Simulation summary

At the B3LYP level, Al26InP27 in No. 216 shows a heat of formation of -0.93 eV/atom.
At the HSE06 hybrid DFT level, Ge3Os2 in No. 116 shows a computed smallest direct gap of 1.37 eV and a bandgap calculated with spin–orbit coupling (SOC) of 1.29 eV.